Computed values

Task: estimate the PBEsol result for CaMg5ZnCu (Imm2).
Answer: volume 21.8 Å³/atom

Q: What does r2SCAN give for Ca2RhN2 (I4/mmm)?
A: The volume is 15.8 Å³/atom.